Computed values

Task: estimate the DFT-HSE06 result for a vacancy of Ga next to interstitial F in wurtzite GaN (P63mc) (charge +1, spin 3/2, about C3v symmetry, nucleus: Ga with 4 N at 1.94 to 1.95 Å, 3.46 Å from the atom with the most spin, mean of 3 alike) (remark: a state with opposed spins is lower; the ground state is unsure; the isotropic part lacks core polarization).
Answer: smallest-magnitude principal value of the ⁶⁹Ga hyperfine tensor -1.92 MHz, ⁶⁹Ga A-tensor eigenvalue of intermediate magnitude -2.49 MHz and principal value of A(⁶⁹Ga) with the greatest magnitude -2.63 MHz